DFT results

r²SCAN predicts that Sc3Pd3Ge2Si in P-62m has an elastic modulus c<sub>11</sub> of 221 GPa, an elastic modulus c<sub>12</sub> of 80.7 GPa, an elastic modulus c<sub>13</sub> of 105 GPa, an elastic modulus c<sub>33</sub> of 194 GPa and an elastic modulus c<sub>44</sub> of 77.8 GPa.